Calculated properties

formula, symmetry, case, theory, "longitudinal modulus, as AMSET was given it [GPa]"
tetragonal Cd2 Ge1 P4 Si1, I-4, -, strained cells' stresses (r2SCAN), 133
tetragonal Cd1 Sn1 Te4 Tl2, I-42m, "temperature: 900, bands: hse06, carriers: holes, doping: 19", strained cells' stresses (r2SCAN+rVV10), 46
orthorhombic Mg5 S1 Se4, Immm, -, strained cells' stresses (r2SCAN), 133
CdIn2GeN4, I-42m, -, strained cells' stresses (r2SCAN+rVV10), 237
orthorhombic Ca1 Pb1 Sr1, Pnma, -, strained cells' stresses (r2SCAN), 57
kesterite Cu2ZnGeS4, I-4, -, strained cells' stresses (r2SCAN), 133
Ag2InAlSe4, I-4, "temperature: 600, bands: hse06, carriers: holes, doping: 19", strained cells' stresses (r2SCAN+rVV10), 76
tetragonal Be4 Cs1 P3, P4/mmm, -, strained cells' stresses (r2SCAN+rVV10), 121
orthorhombic Ge1 Li2 Te4 Tl2, Ibam, "temperature: 600, bands: hse06, carriers: electrons, doping: 19", strained cells' stresses (r2SCAN+rVV10), 31
rhombohedral BiAlO3, R3c, -, strained cells' stresses (r2SCAN), 229
cubic Cu3 La3 Sb4, I-43d, -, strained cells' stresses (r2SCAN), 139
rhombohedral Mg2 S1 Se1, R-3m, "temperature: 900, bands: hse06, carriers: electrons, doping: 19", strained cells' stresses (r2SCAN+rVV10), 144
tetragonal Al1 Cu1 Mg2 Se4, I-42m, -, strained cells' stresses (r2SCAN+rVV10), 90